Simulation summary

BaCaCl4 in I41/a by r2SCAN+rVV10 → net magnetic moment μ 0.0 μB per atom
BaB6 in Pm-3m by r²SCAN → net magnetic moment μ 0.0 μB per atom
CaLaMgTaO6 in P21 by HSE06 → net magnetic moment μ 0.0 μB per atom
brunogeierite (Fe2GeO4) by r2SCAN+U → net magnetic moment μ 0.0 μB per atom
Be2Si2Sb3P in C2 by r2SCAN+rVV10 → net magnetic moment μ 0.0 μB per atom
SrLaCuSi3 in Cmmm by r²SCAN → net magnetic moment μ 0.0 μB per atom
NaFeAlH6 in P312 by r2SCAN+rVV10 → net magnetic moment μ 0.0 μB per atom
Zn4OTe3 in P-43m by r²SCAN → net magnetic moment μ 0.0 μB per atom
Nd4ZnTe3 in Pm-3m by r2SCAN+rVV10 (remark: 4f moments left out) → net magnetic moment μ 0.0 μB per atom
Ca2Cd2TeSe3 in C2 by HSEsol → net magnetic moment μ 0.0 μB per atom
HfMn in Fd-3m by r²SCAN (remark: the magnetic order is undecided) → net magnetic moment μ 0.0 μB per atom
BiAl2Se4 in P4/nnc by HSE06+D3 → net magnetic moment μ 0.0 μB per atom
HoB in Cmcm by optB86b-vdW (remark: 4f moments left out) → net magnetic moment μ 0.0 μB per atom
GeNb3S6 in P63/mcm by r²SCAN → net magnetic moment μ 0.0 μB per atom
Ca3Cu2O5 in Immm by r²SCAN → net magnetic moment μ 0.0 μB per atom
Sc6CAs2 in P21/c by r²SCAN → net magnetic moment μ 0.2 μB per atom